Computed values

Q: What does ωB97M-V//r²SCAN+rVV10 give for the reaction Hf(OH)4* → Hf vacancy + Hf(OH)4(g) at a top Hf atom (originally bonded to 6 F; already out on the surface, 6.3 Å from its lattice site) on m-HfO₂(1̄11) fluorinated to 18.3 F per nm² (in a rebuilt form of the surface, 1.31 nm² cell) (remark: not checked against measurements; a state is an ion pair, not a neutral adsorbed molecule; a state may be metastable; includes a rearrangement of the surface; the surface has many rebuilt forms, and lower ones may exist; the surface is metastable, as it has a lower form)?
A: The energy to desorb the etch product is 4.18 eV.